SrAu3In3 (space group Pmmn, No. 59) / DFT-r2SCAN / electric field gradient (EFG) V_zz at strontium nuclei -1.38 ×10²¹ V/m² / η of the EFG at Sr 0.34 / absolute value of the nuclear quadrupole coupling constant of strontium 10.2 MHz / highest Sr NQR frequency 1.68 MHz
MgAg2In2 (space group P-3m1) / DFT-r2SCAN / electric field gradient (EFG) V_zz at indium nuclei -9.16 ×10²¹ V/m² / η of the EFG at In 0.00 / absolute value of the nuclear quadrupole coupling constant of indium 171 MHz / highest In NQR frequency 28.5 MHz
Zr2ZnGe2 (space group C2/m, No. 12) / DFT-r2SCAN / electric field gradient (EFG) V_zz at zinc nuclei 2.60 ×10²¹ V/m² / η of the EFG at Zn 0.30 / absolute value of the nuclear quadrupole coupling constant of zinc 7.67 MHz / highest Zn NQR frequency 2.26 MHz
Zr5NbRu6 (space group Immm, No. 71) / DFT-r2SCAN / electric field gradient (EFG) V_zz at niobium nuclei 0.56 ×10²¹ V/m² / η of the EFG at Nb 0.36 / absolute value of the nuclear quadrupole coupling constant of niobium 4.34 MHz / highest Nb NQR frequency 0.715 MHz
NaI2 (space group C2/c) / r2SCAN+rVV10 / electric field gradient (EFG) V_zz at sodium nuclei 0.51 ×10²¹ V/m² / η of the EFG at Na 0.03 / absolute value of the nuclear quadrupole coupling constant of sodium 1.29 MHz / highest Na NQR frequency 0.647 MHz / electric field gradient (EFG) V_zz at iodine nuclei 65.8 ×10²¹ V/m² / η of the EFG at I 0.05
SrLaGa3O7 (space group Cmm2, No. 35) / DFT-r2SCAN / electric field gradient (EFG) V_zz at strontium nuclei -8.04 ×10²¹ V/m² / η of the EFG at Sr 0.24 / absolute value of the nuclear quadrupole coupling constant of strontium 59.3 MHz / highest Sr NQR frequency 9.84 MHz / electric field gradient (EFG) V_zz at lanthanum nuclei -20.4 ×10²¹ V/m² / η of the EFG at La 0.10
Sc2TiRu3 (space group P4/mmm, No. 123) / DFT-r2SCAN / electric field gradient (EFG) V_zz at scandium nuclei -0.26 ×10²¹ V/m² / η of the EFG at Sc 0.00 / absolute value of the nuclear quadrupole coupling constant of scandium 1.36 MHz / highest Sc NQR frequency 0.292 MHz / electric field gradient (EFG) V_zz at titanium nuclei -0.12 ×10²¹ V/m² / η of the EFG at Ti 0.00
FrNaCdSe2 (space group I-4m2, No. 119) / r2SCAN+rVV10 / electric field gradient (EFG) V_zz at cadmium nuclei 3.19 ×10²¹ V/m² / η of the EFG at Cd 0.00 / electric field gradient (EFG) V_zz at selenium nuclei -18.8 ×10²¹ V/m² / η of the EFG at Se 0.91
TlUCl5 (space group C2/c) / r2SCAN+U / electric field gradient (EFG) V_zz at thallium nuclei -3.50 ×10²¹ V/m² / η of the EFG at Tl 0.18
KSnAsTe3 (space group P21/m) / r2SCAN+rVV10 / electric field gradient (EFG) V_zz at arsenic nuclei -4.90 ×10²¹ V/m² / η of the EFG at As 0.10 / absolute value of the nuclear quadrupole coupling constant of arsenic 36.8 MHz / highest As NQR frequency 18.4 MHz
Pt2CuSn (space group P4/mmm, No. 123) / DFT-r2SCAN / electric field gradient (EFG) V_zz at copper nuclei -4.83 ×10²¹ V/m² / η of the EFG at Cu 0.00 / absolute value of the nuclear quadrupole coupling constant of copper 25.7 MHz / highest Cu NQR frequency 12.8 MHz / electric field gradient (EFG) V_zz at tin nuclei -5.43 ×10²¹ V/m² / η of the EFG at Sn 0.00
C8H5FO4 (space group P2_1/m, No. 11) / r2SCAN+rVV10 / electric field gradient (EFG) V_zz at fluorine nuclei 27.8 ×10²¹ V/m² / η of the EFG at F 0.20
LiFeF6 (space group P4_2nm, No. 102) / r2SCAN+U / electric field gradient (EFG) V_zz at lithium nuclei 0.037 ×10²¹ V/m² / η of the EFG at Li 0.80 / absolute value of the nuclear quadrupole coupling constant of lithium 0.035 MHz / highest Li NQR frequency 0.019 MHz / electric field gradient (EFG) V_zz at iron nuclei 0.43 ×10²¹ V/m² / η of the EFG at Fe 0.27
CaIn4Ga2 (space group P4/nbm, No. 125) / DFT-r2SCAN / electric field gradient (EFG) V_zz at calcium nuclei -0.48 ×10²¹ V/m² / η of the EFG at Ca 0.00 / absolute value of the nuclear quadrupole coupling constant of calcium 0.478 MHz / highest Ca NQR frequency 0.102 MHz / electric field gradient (EFG) V_zz at indium nuclei -12.1 ×10²¹ V/m² / η of the EFG at In 0.81
Sc6IrSe2 (space group P-62m, No. 189) / DFT-r2SCAN / electric field gradient (EFG) V_zz at selenium nuclei -4.06 ×10²¹ V/m² / η of the EFG at Se 0.00
TiFeNiIr (space group Pmmm, No. 47) / DFT-r2SCAN / electric field gradient (EFG) V_zz at nickel nuclei 1.96 ×10²¹ V/m² / η of the EFG at Ni 0.04 / absolute value of the nuclear quadrupole coupling constant of nickel 7.69 MHz / highest Ni NQR frequency 3.85 MHz
La2Au4InGa3 (space group P-4m2, No. 115) / DFT-r2SCAN / electric field gradient (EFG) V_zz at lanthanum nuclei 5.42 ×10²¹ V/m² / η of the EFG at La 0.14 / absolute value of the nuclear quadrupole coupling constant of lanthanum 27.0 MHz / highest La NQR frequency 5.77 MHz / electric field gradient (EFG) V_zz at indium nuclei -7.27 ×10²¹ V/m² / η of the EFG at In 0.00
ZrTi2ZnN (space group P4/mmm, No. 123) / DFT-r2SCAN / electric field gradient (EFG) V_zz at nitrogen nuclei 0.70 ×10²¹ V/m² / η of the EFG at N 0.00 / absolute value of the nuclear quadrupole coupling constant of nitrogen 0.346 MHz / highest N NQR frequency 0.260 MHz
LaBi2O6 (space group P-31m, No. 162) / DFT-r2SCAN / electric field gradient (EFG) V_zz at lanthanum nuclei -1.72 ×10²¹ V/m² / η of the EFG at La 0.00 / absolute value of the nuclear quadrupole coupling constant of lanthanum 8.57 MHz / highest La NQR frequency 1.84 MHz / electric field gradient (EFG) V_zz at bismuth nuclei 12.8 ×10²¹ V/m² / η of the EFG at Bi 0.00
CdMnTeO6 (space group P-31c, No. 163) / r2SCAN+U / electric field gradient (EFG) V_zz at tellurium nuclei 4.31 ×10²¹ V/m² / η of the EFG at Te 0.00 / electric field gradient (EFG) V_zz at oxygen nuclei -10.6 ×10²¹ V/m² / η of the EFG at O 0.65 / absolute value of the nuclear quadrupole coupling constant of oxygen 6.55 MHz / highest O NQR frequency 1.84 MHz
Sc3NiIn (space group P6_3/mmc, No. 194) / DFT-r2SCAN / electric field gradient (EFG) V_zz at scandium nuclei -4.60 ×10²¹ V/m² / η of the EFG at Sc 0.33 / absolute value of the nuclear quadrupole coupling constant of scandium 24.5 MHz / highest Sc NQR frequency 5.19 MHz / electric field gradient (EFG) V_zz at nickel nuclei -4.68 ×10²¹ V/m² / η of the EFG at Ni 0.00
Y2Ni2Ge (space group C2/c) / DFT-r2SCAN / electric field gradient (EFG) V_zz at germanium nuclei -0.82 ×10²¹ V/m² / η of the EFG at Ge 0.57 / absolute value of the nuclear quadrupole coupling constant of germanium 3.90 MHz / highest Ge NQR frequency 0.633 MHz
MoCrRh2 (space group I4/mmm, No. 139) / DFT-r2SCAN / electric field gradient (EFG) V_zz at molybdenum nuclei 1.02 ×10²¹ V/m² / η of the EFG at Mo 0.00 / absolute value of the nuclear quadrupole coupling constant of molybdenum 0.541 MHz / highest Mo NQR frequency 0.162 MHz / electric field gradient (EFG) V_zz at chromium nuclei -0.64 ×10²¹ V/m² / η of the EFG at Cr 0.00
Pd2Au3In2 (space group C2/m) / DFT-r2SCAN / electric field gradient (EFG) V_zz at palladium nuclei 3.41 ×10²¹ V/m² / η of the EFG at Pd 0.14 / absolute value of the nuclear quadrupole coupling constant of palladium 54.4 MHz / highest Pd NQR frequency 16.3 MHz / electric field gradient (EFG) V_zz at indium nuclei -4.06 ×10²¹ V/m² / η of the EFG at In 0.84